DFT results

Crystal	Symmetry	System	Functional	Bulk modulus B [GPa]
cubic ZrScAuGa	F-43m, #216	-	PET-OMat-S (machine-learned potential)	100
rhombohedral Cu2ZrWO6	R-3, #148	-	PET-MAD-S 1.6 (machine-learned potential)	210
cubic Lu4Bi3P	Pm-3m, #221	same cell size and shape as Lu4Sb3P	PET-MAD-S 1.6 (machine-learned potential)	78
LuAlTa2O8	P2	-	MACE-MPA-0 (machine-learned potential)	182